At the HSE06 level, monoclinic Rb2PrUS4 in P2/m (remark: 4f levels left out) shows a theoretical least direct gap of 0.71 eV.
At the HSE06 level, rhombohedral Ba2Ca(BO3)2 in R-3m shows a theoretical least direct gap of 6.01 eV and a theoretical band gap with spin-orbit coupling of 6.01 eV.
At the HSE06 level, rhombohedral Mg2Al3MoS8 in R-3m shows a theoretical least direct gap of 2.78 eV.
According to r2SCAN+U, monoclinic KCuPuBr5 in C2/c has a theoretical least direct gap of 1.03 eV and a theoretical band gap with spin-orbit coupling of 1.13 eV.
At the HSE06 level, trigonal Na14Zn2S9 in P-3 shows a theoretical least direct gap of 3.41 eV and a theoretical band gap with spin-orbit coupling of 3.39 eV.
According to r2SCAN, Tl2YbP4O12 in I-4 has a theoretical least direct gap of 0.11 eV and a theoretical band gap with spin-orbit coupling of 0.00 eV.
At the HSE06 level, monoclinic CuUO4 in P21/c shows a theoretical least direct gap of 3.24 eV and a theoretical band gap with spin-orbit coupling of 3.11 eV.
According to HSE06, K2NaMnF6 in I4/mmm has a theoretical least direct gap of 3.59 eV.
According to HSE06, BaYAuTe2Se in Cmcm has a theoretical least direct gap of 1.67 eV, a theoretical band gap with spin-orbit coupling of 1.18 eV and a theoretical least direct gap with spin-orbit coupling of 1.52 eV.
According to HSE06, MnH2F6 in C2/c has a theoretical least direct gap of 4.49 eV.
At the HSE06 level, monoclinic CaSO4·2H2O in C2/c shows a theoretical least direct gap of 7.57 eV and a theoretical band gap with spin-orbit coupling of 7.57 eV.
According to HSE06, rhombohedral Sr3EuRhO6 in R-3c has a theoretical least direct gap of 2.37 eV.
At the HSE06 level, Sr2NiUO6 in P21/c shows a theoretical least direct gap of 3.28 eV and a theoretical band gap with spin-orbit coupling of 2.99 eV.
According to HSE06, Fe3Ti(PO4)6 in R3 has a theoretical least direct gap of 0.61 eV.
At the r2SCAN+rVV10 level, triclinic C8H20N14Ni in P-1 shows a theoretical least direct gap of 0.89 eV.
According to HSE06, monoclinic K2PbHgF8 in P2/m has a theoretical least direct gap of 4.64 eV, a theoretical band gap with spin-orbit coupling of 4.39 eV and a theoretical least direct gap with spin-orbit coupling of 4.55 eV.
At the r2SCAN+rVV10 level, orthorhombic C2H3N in Cmc21 shows a theoretical least direct gap of 7.02 eV.
According to HSE06, trigonal KCaAlH6 in P312 has a theoretical least direct gap of 3.56 eV and a theoretical band gap with spin-orbit coupling of 3.51 eV.
At the r2SCAN+U level, PuTiF6 in P-1 shows a theoretical least direct gap of 1.68 eV and a theoretical band gap with spin-orbit coupling of 1.71 eV.
At the HSE06 level, triclinic C10H16CoO10 in P-1 shows a theoretical least direct gap of 4.13 eV.
At the HSE06 level, CmPoBr in P4/nmm shows a theoretical least direct gap of 0.66 eV.
According to HSE06, hexagonal Rb2OsO3 in P63/m has a theoretical least direct gap of 3.23 eV.
At the HSE06 level, monoclinic Cs2Mg2S3 in C2/m shows a theoretical least direct gap of 3.51 eV and a theoretical band gap with spin-orbit coupling of 3.47 eV.
According to r2SCAN, Na2Ba4Tc2O11 in Amm2 has a theoretical least direct gap of 0.16 eV.